According to transition-state theory on HSE06-D3(BJ)//r2SCAN+rVV10, the reaction O-H* + SiMe3(NMe2) → O-SiMe3* + HNMe2 (SiMe3(NMe2) = (dimethylamino)trimethylsilane) on methylated amorphous SiO2 (a model of SiOCH), with 2.8 Si-CH3 and 1.4 OH per nm² (1.45 nm² cell, gas at 10 Pa) (remark: r2SCAN+rVV10 missed its lab check on sticking probabilities; one patch of a glass that a learned potential made; the slab may have a lower form) has a base-10 logarithm of the per-site net rate in s⁻¹ at 150 °C, assuming no competing reactions of -0.2, a base-10 logarithm of the per-site net rate in s⁻¹ at 250 °C, assuming no competing reactions of -0.6, a base-10 logarithm of the per-site net rate in s⁻¹ at 350 °C, assuming no competing reactions of -0.8 and a base-10 logarithm of the per-site net rate in s⁻¹ at 450 °C, assuming no competing reactions of -1.0.

According to transition-state theory on r2SCAN+rVV10, the reaction [C11H19O2]* + HfCp(NMe2)3 → NMe2* + [C11H19O2]Hf(C5H5)(NMe2)2 (HfCp(NMe2)3 = (cyclopentadienyl)tris(dimethylamido)hafnium) at a full inhibitor layer of 2,2,6,6-tetramethyl-3,5-heptanedione (enol) (bound by Hthd + NH2* → C11H19O2* + NH3; 1.7 per nm²) on a-Si<sub>3</sub>N<sub>4</sub> with 4.3 NH<sub>2</sub>/nm² and 4.3 NH/nm² (1.16 nm² supercell, gas pressure 10 Pa) (remark: not checked against measurements; from a constrained structure, not a true saddle; its edge-sharing tetrahedra may be unusually reactive; one patch of a glass that a learned potential made; the final products' energy is unknown; the slab has a lower form; with estimated vibrations) has a base-10 logarithm of the per-site net rate in s⁻¹ at 150 °C, assuming no competing reactions of -86.5, a base-10 logarithm of the per-site net rate in s⁻¹ at 250 °C, assuming no competing reactions of -70.8 and a base-10 logarithm of the per-site net rate in s⁻¹ at 350 °C, assuming no competing reactions of -60.1.